First-principles data

N12-SX predicts that the tetragonal Cd2OTe (110) surface (I-42d) (t_film = 8.2 Å) has a calculated band gap of 1.42 eV.

PBEsol+DMFT gives the cubic WCrFeAl (110) surface (F-43m) (t_film = 4.1 Å) a calculated band gap of 0.00 eV.

HSE06 gives the tetragonal Sc5AuCu4 (101) surface (P4/mmm) (t_film = 12.7 Å) a calculated band gap of 0.00 eV.

HSE06 gives hexagonal HfNbCS (P-6m2) a calculated band gap of 0.00 eV.

HSE06@PBE predicts that the monoclinic Cd6S5Te (100) surface (C2) (t_film = 18.9 Å) has a calculated band gap of 1.90 eV.

HSE06+D3 gives a sheet of YInI6 (C2) (2 layers) a calculated band gap of 2.72 eV.

vdW-DF2 gives a thin (101)-oriented layer of NbIr (~9 Å thick, outermost Nb replaced by Mn) a calculated band gap of 0.00 eV.

HSE06 predicts that monoclinic Hf4FeNiAs2 (Pm) has a calculated band gap of 0.00 eV.

PBEsol gives monoclinic Cs3KAg2Sb2 (Pm) a calculated band gap of 1.09 eV.

HSE06 predicts that trigonal Ca2IrZn6 (P-3m1) has a calculated band gap of 0.00 eV.

vdW-DF2 predicts that a sheet of TlCrO2Cl2 (Pmm2) (2 layers) has a calculated band gap of 0.00 eV.

HSE06+D3(BJ) gives In2SeS (Imm2) a calculated band gap of 1.44 eV.

PBEsol gives monoclinic CuAg3Bi2O6 (Pc) a calculated band gap of 0.53 eV.

HSE06 gives the (001) surface of TaV5W6 (Immm) (19.6 Å film) a calculated band gap of 0.00 eV.

HSE06 gives cubic ordered Mg0.5Zn0.5La (Fm-3m) a calculated band gap of 0.00 eV.

PBEsol+SOC predicts that trigonal CaAg2S2 (P-3m1) has a calculated band gap of 0.68 eV.